| Crystal | Case | Functional | Remark | Fixed lattice constant (a = a_monolayer) [angstrom] | out-of-plane potential difference (top minus bottom, in vacuum) [mV] | out-of-plane dipole moment per unit area P_2D (positive upward) [pC/m] |
|---|---|---|---|---|---|---|
| 5-layer stack of MoS2 in AbA CaC AbA BcB CbC stacking | site order: bottom to top, uppercase = anion | DFT-LDA | not checked against measurements | 3.120 | -82.3 | -0.729 |